C6Li (P6/mmm), r2SCAN-optimized geometry by r²SCAN => average Fermi velocity 8.96 ×10⁵ m/s
PtSi (Pnma), free-standing 0.44 nm diameter [001] nanowire, 6 atoms per repeat, as Pt3Si3, 300 K, current along the wire by r²SCAN (remark: not checked against measurements; partly reconstructed from the ideal cut; gapped, so only thermal carriers conduct and the value is very unsure) => ballistic conductance Gb 0.0001 G₀, Sharvin conductance per unit area 0.000 ×10¹⁵ S/m², ballistic conductance per unit area relative to bulk 0.0001, relative conductivity σ/σ_bulk (constant-τ approximation, same τ for both) 0.000
gaseous GaH3(PMe3), name: trihydrido(trimethylphosphine)gallium by binary-encounter-Bethe (BEB) theory on Hartree-Fock orbitals with an ωB97M-V threshold (remark: not checked against measurements) => maximum total electron ionization cross section σ_max 16.6 Å², electron energy E_max at peak ionization cross section 69 eV
β-Si3N4(0001) with 6.0 OH and 6.0 NH per nm², in which F has replaced 6.0 OH per nm², reaction OH(surface) + 1/2 F2(g) → F(surface) + 1/2 O2(g) + 1/2 H2(g), lateral cell area of 1.50 nm² by r2SCAN+rVV10 (remark: not checked against measurements; the starting surface has a lower form) => average reaction energy from zero to this coverage -0.72 eV
3C-SiC (F-43m) containing 1.5×10²¹ cm⁻³ of substitutional Bi_C (3.12% of the C sublattice), periodically repeated neutral dopants, lattice constants fixed at the undoped r2SCAN values, no SOC by TASK on r2SCAN geometries (remark: the same calculation in HSE06 missed its lab check) => theoretical electron-induced band gap change in the pristine host (jellium model, equal carrier density) -0.045 eV, optical mass m_opt with the donors replaced by host atoms and jellium at the same free-electron count 0.346 m₀, unscreened ωp of the jellium-compensated pristine host at equal electron concentration 2.45 eV
[Al(N(CH3)2)2F] adsorbed on the CoAl(110) slab with both Al and Co in its terminating layer by optB88-vdW//rev-vdW-DF2 (remark: the same calculation in rev-vdW-DF2 missed its lab check) => adsorption energy ΔE_ads (exothermic negative) -2.71 eV, formation energy relative to Al(s), CH4(g), NH3(g), HF(g) and H2(g) -1.08 eV
the reaction AlBrCl2* → AlCl2* + Br* on Al-terminated Al3Ta(110) by rev-vdW-DF2 => transition-state Al–Br bond length for the bond being broken 4.94 Å, ν_imag of the transition state (magnitude, slab frozen) 15 cm-1, net adsorbate charge at the transition state from Bader analysis -1.17 e, ZPE difference between transition state and initial state -0.01 eV
cubic (B1) Al0.75Sc0.25N with 2.08% cation-site Zn and 2.08% anion-site O substitution, zero stress, one Al35Sc12ZnN47O special quasirandom structure (SQS) by DFT-LDA (remark: not checked against measurements) => a 4.141 Å
gas-phase ligand exchange Si(CH3)3(N(CH3)2) + BH3 → SiH(CH3)3 + BH2N(CH3)2 by PW6B95-D3(BJ)//ωB97X-D3(BJ) (remark: not checked against measurements) => 298 K reaction enthalpy -118.3 kJ mol⁻¹
amorphous indium gallium zinc oxide with an atomic ratio of In:Ga:Zn = 2:1:2, O atom (bonded to 2 In and 2 Zn; 3.09 Å from the defect) at interstitial H (charge +1; as a hydroxyl; nearest metals In at 2.5 Å, Zn at 2.7 Å, In at 2.8 Å, Ga at 2.9 Å and In at 3.1 Å) by LAK on r2SCAN geometries (remark: such values missed their lab check; a learned potential made the glass) => ¹⁷O quadrupolar coupling constant C_Q -2.40 MHz
α-cristobalite SiO2(101) with 4.9 single silanols per nm², reaction O-SiMe3* + SiH2Cl2 → O-SiH2Cl* + SiMe3Cl (inhibitor's displacement; following O-H* + SiMe3(NMe2) → O-SiMe3* + HNMe2; the grafted Si is bonded to one O of the surface), 1.63 nm² cell by rev-vdW-DF2//r2SCAN+rVV10 (remark: not checked against measurements; other bonds change too) => ΔE‡_rev (adsorbed products) 2.03 eV
a-InGaZnO4 (6.9 OH/nm²), Ta atom (in C10H31N5Ta; bonded to 5 N, and to O of the surface) of reacted Ta(NMe2)5 (turned into C10H31N5Ta (with H from the slab, on Ga and O)), areal coverage of 0.86 per square nanometer by PBEsol ΔSCF on r2SCAN+rVV10 geometries (remark: not checked against measurements; one small patch, and a learned potential made the glass; the surface is metastable, as it has a lower form; other products may be lower; less sure for a transition metal in a compound) => core-level Ta 4f7/2 binding-energy shift (relative to Ta bonded to 5 N in gaseous Ta(NMe2)5) 0.57 eV
gas-phase EI fragmentation pathway SiHBrI + e⁻ → SiHI + Br⁺ + 2e⁻ by CCSD(T)//ωB97X-D3(BJ) (remark: not checked against measurements) => 0 K thermochemical threshold energy 14.23 eV
surface reaction W(OH)Cl4_ads → WOCl4_ads + H_ads on single-crystal W(110) by RPBE//rev-vdW-DF2 (remark: this method puts whole depositions too far uphill) => surface reaction energy ΔE, each adsorbate in its own cell -0.69 eV
Al0.67Sc0.33N:La (16.7 cat%), layered hexagonal structure with the layers fixed flat, lattice-matched in plane to wurtzite (0001), biaxially strained by +1%, one SQS supercell (Al24Sc16La8N48) by GGA-PBEsol (remark: not checked against measurements) => a 3.454 Å, cell length c 4.704 Å
substitutional N at the O site in a-InGaZnO with In:Ga:Zn = 2:2:1, at an O position whose bonds measured 1.85 and 1.86 Å to Ga and 2.25 Å to In before the defect was introduced by HSE06 (relaxed in HSE06) (remark: a learned potential made the glass; not checked against measurements, and a related check on crystals missed; one site in one model) => effective correlation energy U 0.56 eV